{"compound": "BeGe2P2", "space_group": "#115", "method": "r²SCAN+rVV10", "E_f [eV atom⁻¹]": -0.24}
{"compound": "rhombohedral GeSe", "space_group": "#160", "method": "optB86b-vdW", "E_f [eV atom⁻¹]": -0.25, "lab value": "GeSe (Pnma): formation enthalpy = -50.3 kJ/mol (298.15 K)"}
{"compound": "Y2Ni2O5", "space_group": "P21/m", "method": "r²SCAN+U", "volume [Å³/atom]": 12.4}
{"compound": "lammerite (Cu3(AsO4)2)", "method": "derived from the RPA on the spins' coupling (on r²SCAN+U's orbitals)", "RPA stabilisation of the most favourable antiparallel state with respect to the ferromagnet [meV per magnetic atom]": 7}
{"compound": "CuZr2N3", "space_group": "#166", "method": "DFT-r2SCAN", "volume [Å³/atom]": 13.2}
{"compound": "calcite-type AlBO3", "method": "DFT-HSE06", "calculated smallest direct band-gap energy E_g,dir [eV]": 8.05}
{"compound": "Cu2O(SeO4)", "space_group": "#15", "method": "r²SCAN+U", "E_f [eV atom⁻¹]": -0.74}
{"compound": "BaVC", "space_group": "#129", "method": "DFT-r2SCAN", "crystal density [g/cm^3]": 4.20, "formation energy with respect to competing phases [meV per atom]": 108, "cohesive energy (E_coh) [eV atom⁻¹]": 5.08, "DOS at the Fermi level [per eV per atom]": 0.34}
{"compound": "CuGaO2", "space_group": "#187", "system": "non-spin-polarized", "method": "r²SCAN+U", "E_f [eV atom⁻¹]": -1.20}
{"compound": "alpha-quartz GeO2", "space_group": "P3121", "method": "r²SCAN+rVV10", "net magnetic moment μ [μB per atom]": 0.00}
{"compound": "LaAu3C3", "space_group": "#156", "method": "DFT-r2SCAN", "E_f [eV atom⁻¹]": -0.39}
{"compound": "BaSiBi", "space_group": "P1", "method": "DFT-r2SCAN", "crystal density [g/cm^3]": 5.74, "formation energy with respect to competing phases [meV per atom]": 132, "cohesive energy (E_coh) [eV atom⁻¹]": 3.59, "DOS at the Fermi level [per eV per atom]": 0.15}